Compound & Space group & System & Theory & Remark & Result \\
\hline
baddeleyite (ZrO2) & - & N dopant on an O site neighboring a Ga dopant on a Zr site (N_O–Ga_Zr), charge +1, spin 1/2, on the O site with 3 Zr at a mean 2.09 Å, about C1 symmetry, nucleus: O with 3 Zr at 2.03 to 2.19 Å, 2.84 Å from the atom with the most spin & r2SCAN on HSE06 geometries & this charge is never the stable one & quadrupole coupling eQVzz/h of ¹⁷O 0.66 MHz; net spin on the atom (in its Voronoi cell) 0.021 electrons \\
monoclinic HfO2 & P21/c & O vacancy neighboring a Ba dopant on a Hf site (V_O–Ba_Hf), charge -1, spin 1/2, on the O site with 3 Hf at a mean 2.08 Å, about C1 symmetry, nucleus: O with 4 Hf at 2.07 to 2.25 Å, 5.52 Å from the atom with the most spin & DD-PBE0 on HSE06 geometries & the sign means little, as η is near 1 & quadrupole coupling eQVzz/h of ¹⁷O 0.87 MHz \\
β-Ga2O3 & - & Ti dopant on a Ga site (Ti_Ga), charge 0, spin 1/2, on the Ga site with 6 O at a mean 2.00 Å, about Cs symmetry, nucleus: O with 2 Ga at 1.82 to 1.93 Å and 1 Ti at 2.01 Å, 2.01 Å from the atom with the most spin, mean of 2 alike & r2SCAN on HSE06 geometries & - & quadrupole coupling eQVzz/h of ¹⁷O -3.77 MHz; net spin on the atom (in its Voronoi cell) 0.019 electrons \\
HfSiO4 & I41/amd & Sb on Hf's site, charge 0, spin 1/2, about D2d symmetry, nucleus: O with 1 Si at 1.63 Å, 1 Sb at 2.15 Å and 1 Hf at 2.23 Å, 2.15 Å from the atom with the most spin, mean of 4 alike & hybrid DFT (HSE06) & this charge is never the stable one; the sign means little, as η is near 1 & quadrupole coupling eQVzz/h of ¹⁷O 4.10 MHz; field-gradient asymmetry η 0.98 \\
tetragonal GeO2 & - & Fe dopant on a Ge site (Fe_Ge), charge -1, spin 5/2, about D2h symmetry, nucleus: O with 2 Ge at 1.83 Å and 1 Fe at 1.99 Å, 1.99 Å from the atom with the most spin, mean of 2 alike & r2SCAN on HSE06 geometries & - & quadrupole coupling eQVzz/h of ¹⁷O 6.67 MHz; net spin on the atom (in its Voronoi cell) 0.092 electrons \\
ordered Hf0.5Zr0.5O2 & Pc & O vacancy neighboring an Y dopant on a Zr site (V_O–Y_Zr), polar orthorhombic phase, Hf and Zr in alternate (001) planes, charge 0, spin 1/2, on the O site with 1 Hf and 2 Zr at a mean 2.11 Å, about C1 symmetry, nucleus: O with 2 Zr at 2.10 to 2.36 Å and 2 Hf at 2.17 to 2.20 Å, 2.2 Å from the atom with the most spin & hybrid DFT (HSE06) & the sign means little, as η is near 1 & quadrupole coupling eQVzz/h of ¹⁷O -0.85 MHz; field-gradient asymmetry η 0.92 \\
alpha-Al2O3 & - & Si dopant on an Al site neighboring a N dopant on an O site (Si_Al–N_O), charge +1, spin 1/2, about C1 symmetry, nucleus: O with 4 Al at 1.85 to 2.02 Å, 2.69 Å from the atom with the most spin & r2SCAN on HSE06 geometries & - & quadrupole coupling eQVzz/h of ¹⁷O 2.29 MHz; net spin on the atom (in its Voronoi cell) 0.035 electrons \\
wurtzite AlN & P63mc & Y dopant on an Al site neighboring an O dopant on a N site (Y_Al–O_N), charge 0, spin 1/2, about C1 symmetry, nucleus: O with 3 Al at 1.83 to 2.01 Å and 1 Y at 2.22 Å, part of the defect, 2.01 Å from the atom with the most spin & r2SCAN on HSE06 geometries & this charge is never the stable one & quadrupole coupling eQVzz/h of ¹⁷O 2.64 MHz; net spin on the atom (in its Voronoi cell) 0.079 electrons \\
c-In2O3 & - & N dopant on an O site neighboring a Mg dopant on an In site (N_O–Mg_In), charge +1, spin 1/2, on the In site with 6 O at a mean 2.19 Å, about C1 symmetry, nucleus: O with 1 Mg at 2.03 Å and 3 In at 2.13 to 2.23 Å, 3.16 Å from the atom with the most spin & r2SCAN on HSE06 geometries & - & quadrupole coupling eQVzz/h of ¹⁷O 3.32 MHz; net spin on the atom (in its Voronoi cell) 0.023 electrons \\
anatase TiO2 & - & Y dopant on a Ti site neighboring an Y dopant on a Ti site (Y_Ti–Y_Ti), charge -1, spin 1/2, about C1 symmetry, nucleus: O with 3 Ti at 1.91 to 2.01 Å, 2.59 Å from the atom with the most spin & r2SCAN on HSE06 geometries & - & quadrupole coupling eQVzz/h of ¹⁷O 1.17 MHz; net spin on the atom (in its Voronoi cell) 0.061 electrons \\
cubic Y2O3 & Ia-3 & O vacancy neighboring an Al dopant on an Y site (V_O–Al_Y), charge +1, spin 1/2, on the Y site with 6 O at a mean 2.28 Å, about C1 symmetry, nucleus: O with 4 Y at 2.21 to 2.35 Å, 2.21 Å from the atom with the most spin & DD-PBE0 on HSE06 geometries & the sign means little, as η is near 1 & quadrupole coupling eQVzz/h of ¹⁷O 0.77 MHz \\
hexagonal La2O3 & P-3m1 & Bi dopant on a La site (Bi_La), charge +1, spin 1/2, about C3v symmetry, nucleus: O with 1 Bi at 2.14 Å and 3 La at 2.42 to 2.43 Å, 2.75 Å from the atom with the most spin & r2SCAN on HSE06 geometries & this charge is never the stable one & quadrupole coupling eQVzz/h of ¹⁷O -3.73 MHz; net spin on the atom (in its Voronoi cell) 0.002 electrons \\
zircon (ZrSiO4) & - & interstitial H atom neighboring an Y dopant on a Zr site (H_i–Y_Zr), charge -1, spin 1/2, about C1 symmetry, nucleus: O with 1 Si at 1.61 Å and 2 Zr at 2.16 to 2.20 Å, 2.16 Å from the atom with the most spin & PBEsol on HSE06 geometries & this charge is never the stable one; the sign means little, as η is near 1 & quadrupole coupling eQVzz/h of ¹⁷O -2.50 MHz \\
α-quartz SiO2 & P3221 & Hg dopant on a Si site (Hg_Si), charge +1, spin 3/2, about C1 symmetry, nucleus: O with 1 Si at 1.67 Å, with the most spin, mean of 2 alike & r2SCAN on HSE06 geometries & a lower, rearranged state exists; the ground state is unsure & quadrupole coupling eQVzz/h of ¹⁷O -14.3 MHz; net spin on the atom (in its Voronoi cell) 0.864 electrons \\
MgO & Fm-3m & Mg vacancy neighboring a Ga dopant on a Mg site (V_Mg–Ga_Mg), charge 0, spin 1/2, about Cs symmetry, nucleus: O with 5 Mg at 2.00 to 2.05 Å, 3.05 Å from the atom with the most spin & r2SCAN on HSE06 geometries & HSE06, which gave the structure, may spread the hole too far & quadrupole coupling eQVzz/h of ¹⁷O 0.94 MHz; net spin on the atom (in its Voronoi cell) 0.059 electrons \\
B4 ZnO & - & Zn vacancy neighboring an Ag dopant on a Zn site (V_Zn–Ag_Zn), charge -2, spin 1/2, about Cs symmetry, nucleus: O with 2 Zn at 1.89 Å and 1 Ag at 1.97 Å, 1.97 Å from the atom with the most spin & r2SCAN on HSE06 geometries & the sign means little, as η is near 1 & quadrupole coupling eQVzz/h of ¹⁷O 5.59 MHz \\
rutile SnO2 & - & Zn dopant on a Sn site neighboring a Zn dopant on a Sn site (Zn_Sn–Zn_Sn), charge -3, spin 1/2, about Cs symmetry, nucleus: O with 1 Sn at 2.10 Å and 2 Zn at 2.15 to 2.21 Å, with the most spin & r2SCAN on HSE06 geometries & - & quadrupole coupling eQVzz/h of ¹⁷O -13.0 MHz; net spin on the atom (in its Voronoi cell) 0.884 electrons \\